{"compound": "monoclinic HfO2", "space_group": "P21/c", "system": "Sr on Hf's site next to interstitial Cu, charge 0, spin 1/2, about C1 symmetry, nucleus: Sr with 7 O at 2.27 to 2.48 Å, part of the defect, 3.04 Å from the atom with the most spin", "method": "HSE06", "remark": "the isotropic part lacks core polarization", "isotropic ⁸⁷Sr hyperfine coupling constant [MHz]": 0.68, "axial hyperfine constant b(⁸⁷Sr) (with A∥ = a + 2b) [MHz]": 0.03}